At the GGA-PBEsol level, the band of the symmetric Si-Cl stretch of Cl bonded to Si (mixed with the skeletal bend at Si bonded to C, two Cl and O; one mode per cell) at the reacting site before the step O-H* + O-Si(nPr)Cl2* → (O)2Si(nPr)Cl* + HCl (earlier: Si(nPr)Cl3 binds at O-H and loses Cl as HCl) on amorphous SiO2 surface model (OH coverage = 4.1 nm⁻²) (slab model with a cell area of 1.5 nm²) (remark: not checked against measurements; one small patch, and a learned potential made the glass; less sure, as it couples to atoms that were held; rough, from few k-points) shows an IR intensity per cell summed over both in-plane directions of 65 km/mol.